DFT results

cadmium zinc sulfide Cd₃ZnS₄ (space group #6), V_{Cd}⁰ center (site 6 of 6), 32-atom cell, from the pure elements by r2SCAN+D4 (remark: doubtful: it includes the strain energy of another functional's geometry) -> defect formation energy 4.6 eV
yttrium scandium oxide Y₃ScO₆ (space group #148), vanadium-for-Sc substitution (site 1 of 2), 1 in 4 by r2SCAN+rVV10 -> ΔE_sub 3.0 eV
intermetallic Ru₂Ir₃Zn (space group #123), (101)-oriented surface, 13.1 Å film by hybrid DFT (HSE06) -> electronic density of states near the Fermi level (within about 0.2 eV) 0.603 states/eV per atom
intermetallic CaLaZnIn (space group #216) by hybrid DFT (HSE06) (remark: doubtful: it includes the strain energy of another functional's geometry) -> formation energy per atom -0.5 eV atom⁻¹
intermetallic Mn₃Pt (space group #221) by DFT (r2SCAN) (remark: doubtful) -> volume 15 Å³/atom
magnesium molybdenum nitride Mg₃MoN₄ (space group #31) by DFT-PBEsol -> theoretical width of the largest electronic gap close to E_F 3.079 eV, theoretical E_LUMO − E_HOMO 3.079 eV
BiTe2Cl4 (space group P-1) by rev-vdW-DF2 -> formation energy per atom -0.8 eV atom⁻¹
LaCu2Sb2Se2O4 (space group I4/mmm), Au substituting for Cu, 1 in 8 by optB88-vdW+U -> electronic density of states near the Fermi level (within about 0.4 eV) 0.249 states/eV per atom
Lu2SbPO8 (space group P-42m) by WC (remark: doubtful: the cell and its end members may not have kept one structure) -> excess enthalpy over a mechanical mixture of P4/nbm LuPO₄ and P4/nbm LuSbO₄ 50.83 meV/atom
intermetallic RhPtPd₆ (space group #123), Ni_{Pd} center (next to 8 Pd, 2 Pt and 2 Rh), 1 in 24 by DFT-PBEsol (remark: doubtful) -> total spin moment per cell 4.755 μB
intermetallic V₂MoFe (space group #123), Vac_{V}⁰ center, 32-atom cell by r2SCAN+rVV10 -> electronic density of states near the Fermi level (within about 0.4 eV) 0.679 states/eV per atom
MgCd₃STe₃ (space group #156) by optB86b-vdW (remark: doubtful: it includes the strain energy of another functional's geometry) -> formation energy per atom -0.6 eV atom⁻¹
Al₃Ga₂NP₄ (space group #1) by DFT (r2SCAN) (remark: doubtful) -> directionally averaged hole effective mass (harmonic mean) 0.424 m0
Ti₂FePt₂CuAl₂ (space group #115), Ni_{Cu} center, 1 in 4 by MACE-MPA-0 (machine-learned potential) -> ΔE_sub -0.4 eV
TaPt4 (space group I4/m) by DFT-PBEsol -> bulk modulus K 287 GPa
MgCd3HgSeTe4 (space group Cm) by MACE-MPA-0+D3(BJ) (machine-learned potential) -> bulk modulus K 39 GPa
LaYSeS (space group #160), V_{S}⁰ center, 28-atom cell by MS-PBEl -> electronic density of states near the Fermi level (within about 0.4 eV) 0.504 states/eV per atom
tungsten molybdenum germanide WMoGe₄ (space group #123), (110)-oriented surface, 9.3 Å film by PET-OMAD-S (machine-learned potential) -> E_surf 1.7 J/m²
intermetallic Sr₅Ga₂Bi (space group #69), Al_{Ga} center, 1 in 8 by DFT (r2SCAN) (remark: doubtful: it includes the strain energy of another functional's geometry) -> ΔE_sub 0.6 eV
intermetallic LaIr₂Ga₂ (space group #129) by optB86b-vdW -> theoretical VBM–CBM gap 0.0 eV
intermetallic CoPt₂Al₄ (space group #166), Alᵢ⁰ center, 28-atom cell, from the pure elements by PET-OMat-S (machine-learned potential) -> defect formation energy 1.3 eV
Föppl-structure LiO, Sc_{Li} center (site 1 of 2), 1 in 16 by SCAN -> total spin moment per cell 2 μB, max. atomic spin moment m_s 0.600 μB
Ru2CuAl3, (010) film, about 12 Å thick ({110} on the underlying cubic axes), with Ir for the outermost Ru by DFT (LDA) -> workfunction 5.0 eV
FeIr2Rh, (100) film, about 8 Å thick ({110} on the underlying tetragonal axes), with Cr for the outermost Fe by hybrid DFT (HSE06) -> total magnetic moment per atom 0.8 μ_B/atom